Computed values

crystal & symmetry & method & remark & result \\
\hline
SrZn2Si2 & I4/mmm & DFT (r2SCAN) & - & elastic stiffness C11 132 GPa; elastic stiffness C12 38.8 GPa; elastic stiffness C13 39.6 GPa; elastic stiffness C33 149 GPa; elastic stiffness C44 51.0 GPa; elastic stiffness C66 40.8 GPa \\
Y3ZnAl3Si2 & P-62m & DFT (r2SCAN) & metallic, and in good metals electrons carry most of the heat & κe (Wiedemann–Franz, 300 K) 16 W/(m·K); bulk modulus divided by modulus of rigidity 1.58; vl 6.08 km/s; sound velocity vT (shear mode) 3.56 km/s; Debye velocity 3.95 km/s; Debye temperature TD 436 K; κL,min 1.0 W/(m·K) \\